crystal, space group, theory, heat capacity per unit mass at constant volume and 298 K [kJ/(kg K)]
MgGa2I8, C2/m, r²SCAN+rVV10, 0.226
BiP3O9 (bismuth metaphosphate), P21/c, r2SCAN meta-GGA, 0.463